Calculated properties

calcium ferrite-type strontium indate, In-site vacancy, Wyckoff 4c, x = 0.07, y = 0.25, z = 0.39 by r²SCAN with HSE06 band edges (remark: further charges may be stable) → unpaired-spin count for q = +1 0.00, unpaired-spin count for q = -2 1, unpaired-spin count for q = -3 0.00
LaPdSbO6 in P312, La on Pd's site by r²SCAN with HSE06 band edges (remark: further charges may be stable) → unpaired-spin count for q = 0 1, unpaired-spin count for q = -1 0.00